Computed values

When Ba2ZnAu (P3m1) is calculated with WC, the formation energy is -0.12 eV per atom.
We ran r2SCAN+rVV10 on HfMn$_{2}$S$_{6}$ (P$\bar{3}$m1, No. 164) and found that its formation energy is -1.19 eV per atom.
We ran DFT-PBEsol on TiNbNi (I4mm, No. 107) and found that its formation energy is -0.19 eV per atom.
When Sr$_{3}$BAsO$_{3}$ (P6$_{3}$/mmc, No. 194) is calculated with DFT-PBEsol, the formation energy is -2.42 eV per atom.
When CaAl$_{2}$O$_{4}$ (Fd$\bar{3}$m, No. 227) is calculated with SevenNet-l3i5+D3(BJ) (machine-learned potential), the formation energy is -3.01 eV per atom. In the lab, CaAl2O4 (orthorhombic) shows a formation enthalpy of -2326 kJ/mol.
We ran DFT-HSE06 on Sc$_{5}$SbP$_{4}$ (Immm, No. 71) and found that its formation energy is -1.55 eV per atom.
When Ta$_{2}$W$_{3}$C$_{5}$ (Amm2, No. 38) is calculated with AM05 (remark: doubtful: it includes the strain energy of another functional's geometry), the formation energy is -0.20 eV per atom.
When InAlPSb (P222$_{1}$, No. 17) is calculated with revTPSS, the formation energy is -0.15 eV per atom.
When SrMnSn (P4/nmm, No. 129) is calculated with rev-vdW-DF2 (remark: doubtful: it includes the strain energy of another functional's geometry), the formation energy is -0.27 eV per atom.
When LuRhH$_{6}$ (R$\bar{3}$m, No. 166) is calculated with DFT-HSE06 (remark: doubtful: it includes the strain energy of another functional's geometry), the formation energy is -0.45 eV per atom.
We ran r2SCAN+D4 on LaSeO$_{3}$F (P$\bar{1}$, No. 2) (remark: doubtful: it includes the strain energy of another functional's geometry) and found that its formation energy is -2.56 eV per atom.
We ran r2SCAN+rVV10 on Mg$_{3}$Pt$_{2}$Cu (Cmmm, No. 65) and found that its formation energy is -0.59 eV per atom.
We ran DFT-r2SCAN on MgLa$_{2}$InN (P4/mmm, No. 123) and found that its formation energy is -0.90 eV per atom.
When CdGaBiSe (R3m) is calculated with AM05 (remark: doubtful: it includes the strain energy of another functional's geometry), the formation energy is -0.26 eV per atom.
When Nb$_{3}$WS$_{8}$ (R$\bar{3}$m, No. 166) is calculated with DFT (LDA) (remark: doubtful: it includes the strain energy of another functional's geometry), the formation energy is -1.03 eV per atom.
We ran DFT-HSE06 on GaAl$_{3}$Sb$_{4}$ (Pmm2, No. 25) and found that its formation energy is -0.28 eV per atom.
We ran RPA@PBEsol on Zr2TiAl (Fm-3m) (remark: doubtful: it includes the strain energy of another functional's geometry) and found that its formation energy is -0.15 eV per atom.
When Ca$_{2}$CuSi (Amm2, No. 38) is calculated with OFR2, the formation energy is -0.34 eV per atom.
When Li$_{3}$AuCl$_{4}$ (R3m, No. 160) is calculated with DFT-PBEsol, the formation energy is -1.35 eV per atom.
When Au$_{3}$Ag$_{2}$ (C2/m, No. 12) is calculated with r2SCAN+rVV10, the formation energy is -0.06 eV per atom.
We ran DFT-r2SCAN on ZrNbCN (Pmma, No. 51) and found that its formation energy is -1.21 eV per atom.
When Ba4AsCl5 (Immm) is calculated with DFT-PBEsol, the formation energy is -2.26 eV per atom.
We ran r2SCAN+D3(BJ)-ATM on Cs$_{2}$CaTe$_{2}$ (Ibam, No. 72) and found that its formation energy is -1.50 eV per atom.
We ran r2SCAN+SOC on V$_{6}$CN$_{5}$ (Amm2, No. 38) and found that its formation energy is -1.03 eV per atom.
When Li$_{2}$SnGeS$_{4}$ (I$\bar{4}$2m, No. 121) is calculated with PET-OMat-S (machine-learned potential), the formation energy is -0.77 eV per atom.
We ran DFT (LDA) on SrCdZn$_{2}$Sn (Imm2, No. 44) and found that its formation energy is -0.31 eV per atom.
We ran DFT-PBEsol on AlGa$_{2}$PAs$_{2}$ (I$\bar{4}$m2, No. 119) and found that its formation energy is -0.38 eV per atom.
When Ag3Au3TaNbS8 (C222) is calculated with BLYP, the formation energy is -0.49 eV per atom.
We ran DFT-r2SCAN on GaAl3N2P2 (P3m1) and found that its formation energy is -0.63 eV per atom.
When Mg5C (R-3m) is calculated with optPBE-vdW, the formation energy is 0.21 eV per atom.
We ran SCAN+rVV10 on Ga7AlP8 (R3m) (remark: doubtful: it includes the strain energy of another functional's geometry) and found that its formation energy is -0.49 eV per atom.
When BaCuAlSi$_{2}$ (I$\bar{4}$m2, No. 119) is calculated with DFT-HSE06, the formation energy is -0.32 eV per atom.